According to PBEsol, Pt4Te3Se5 (Pm) has a formation energy of -0.35 eV per atom. At the r2SCAN level, ScAgGa (P63/mmc) shows a formation energy of -0.46 eV per atom. At the MACE-MPA-0+D3(BJ) (machine-learned potential) level, cadmium(II) telluride (P42/mnm, no. 136) shows a formation energy of -0.30 eV per atom. When CdTe (F-43m) is measured, the formation enthalpy is -92.5 kJ/mol (single crystal, 298 K). At the PBEsol level, TaNb2Si4Ge2 (P1, no. 1) shows a formation energy of -0.54 eV per atom. According to r2SCAN+rVV10, Sc3AsSe (P21/m, no. 11) (remark: doubtful: it includes the strain energy of another functional's geometry) has a formation energy of -1.36 eV per atom. According to PET-OMat-S (machine-learned potential), Pb2Sn2S3Se (P4mm) has a formation energy of -0.49 eV per atom. At the r2SCAN level, ordered AgAl0.75Ga0.25Te2 (P1, no. 1) shows a formation energy of -0.36 eV per atom. At the MS-B86bl level, LaRhAsF (P4/nmm) (remark: doubtful: it includes the strain energy of another functional's geometry) shows a formation energy of -2.04 eV per atom. At the PBEsol level, Zr2Nb2CN (P4mm, no. 99) shows a formation energy of -0.71 eV per atom. According to HSE06, TiTa2Mo (Immm) (remark: doubtful: it includes the strain energy of another functional's geometry) has a formation energy of -0.07 eV per atom. According to r2SCAN, CuInTeS (Cc) has a formation energy of -0.48 eV per atom. According to HSE06, Mo3PtSe4Te4 (R3m, no. 160) (remark: doubtful: it includes the strain energy of another functional's geometry) has a formation energy of -0.46 eV per atom. According to HSE06, Hf6PtSe2 (P-62m, no. 189) (remark: doubtful: it includes the strain energy of another functional's geometry) has a formation energy of -0.76 eV per atom. According to r2SCAN, RuIr2Co9 (P-6m2, no. 187) (remark: doubtful: it includes the strain energy of another functional's geometry) has a formation energy of 0.09 eV per atom. At the LDA level, BaSrSO (I-4m2, no. 119) shows a formation energy of -2.48 eV per atom. According to PET-OMAD-S (machine-learned potential), Mg3SbAs5 (Cc, no. 9) has a formation energy of -0.27 eV per atom.